First-principles data

ordered Sn0.2Ge0.8S0.2Se0.8 (11-20) [R3m], 5.9 Å film
functional: GW (G₀W₀@r2SCAN)
calculated bandgap energy: 1.88 eV

Cs3F2Cl (10-10) [P-3m1], 11.4 Å film
functional: r²SCAN
calculated bandgap energy: 4.74 eV

Hf4S2Se5Te [P3m1]
functional: r2SCAN+D3(BJ)
cell length a: 3.742 Å
lattice parameter c: 24.86 Å

LuPb2 [I4/mmm]
functional: vdW-DF2
DOS near EF (about ±0.2 eV): 0.966 states/eV per atom
average vF: 5.700 10⁵ m/s

Rb2KAu3Bi2 [R-3m], selenium substitutional on bismuth (SeBi), 1 in 8
functional: AM05
remark: doubtful: it includes the strain energy of another functional's geometry
energy of substitution: -0.60 eV

Ge2N2O [Cm], zinc substitutional on germanium (ZnGe), 1 in 12
functional: HSE06
calculated width of the largest electronic gap close to EF: 2.096 eV
calculated energy gap between occupied and unoccupied states: 1.549 eV
net spin magnetic moment per cell: 2 Bohr magnetons
maximum local spin moment: 0.689 Bohr magnetons

BaIn4Ge2 [P42/mnm]
functional: LDA
DOS near EF (about ±0.4 eV): 0.466 states/eV per atom

Au9AgIn2 [P4/mmm], neutral silver-on-gold antisite defect (AgAu) (site 3 of 4), 24-atom cell, from the pure elements
functional: MACE-MPA-0 (machine-learned potential)
energy of formation: -0.05 eV

YSc2N3 [P4/nmm], (100) surface, 4.9 Å film
functional: GGA-PBEsol
workfunction: 3.12 eV

Ca2MgAu3Al4 [C222], gallium substitutional on aluminum (GaAl) (site 1 of 3), 1 in 12
functional: OFR2
DOS near EF (about ±0.4 eV): 0.486 states/eV per atom

Sc6Ag5AuAl6 [P3]
functional: PET-OMAD-S (machine-learned potential)
arithmetic mean of the Voigt and Reuss shear moduli: 35.26 GPa
polycrystalline Young's modulus (Hill): 93.72 GPa
highest Γ-point phonon frequency of the simulation cell: 313.8 cm-1
Poisson's ratio (Hill): 0.329
longitudinal sound velocity vl (polycrystalline): 4.830 km s⁻¹
vt (polycrystal): 2.439 km s⁻¹

CaC4O4 (110) [I41/amd], 4.9 Å film
functional: HISS
calculated bandgap energy: 6.03 eV

Ni5GeAs2 (001) [Immm], 16.8 Å film
functional: HSE06
calculated bandgap energy: 0.00 eV

Sr2Zr3O8 [C2/m], hafnium substitutional on zirconium (HfZr) (site 2 of 2), 1 in 6
functional: GGA-PBEsol
energy of substitution: -0.14 eV

Ni4ZnAl3 (110) [P4/mmm], 6.1 Å film
functional: AM05
remark: doubtful: it includes the strain energy of another functional's geometry
γ_surf: 2.06 J/m^2

Ti4Mo3 [R-3m]
functional: vdW-DF3-opt1
remark: doubtful: it includes the strain energy of another functional's geometry
E_form: -0.07 eV/atom

ordered In0.75Al0.25Sb [Amm2]
functional: PBEsol+D3(BJ)
remark: doubtful: it includes the strain energy of another functional's geometry
E_form: 0.02 eV/atom

PbO2 [Pnma]
functional: HSE12s
DOS near EF (about ±0.4 eV): 0.025 states/eV per atom

Li2MoOF5 [Cm]
functional: CAM-B3LYP
remark: doubtful: differences from other cells or methods may come from unequal k-meshes, smearings or other settings
maximum local spin moment: 0.547 Bohr magnetons

Y3PtAl3Si2 [P-62m]
functional: PET-OMAD-S (machine-learned potential)
B0: 97 GPa

Ca2PdAl3 [R-3m], neutral calcium vacancy (VCa), 24-atom cell
functional: HSEsol
DOS near EF (about ±0.4 eV): 0.388 states/eV per atom

IrSn [P-3m1], zirconium substitutional on tin (ZrSn), 1 in 18
functional: r2SCAN+SOC
DOS near EF (about ±0.4 eV): 0.452 states/eV per atom

Ta4VGe3 [C2/c]
functional: r²SCAN
DOS near EF (about ±0.4 eV): 0.511 states/eV per atom

Ti2NbMoC4 [R-3m], (11-20) surface, 7.7 Å film
functional: GGA-PBEsol
calculated bandgap energy: 0.00 eV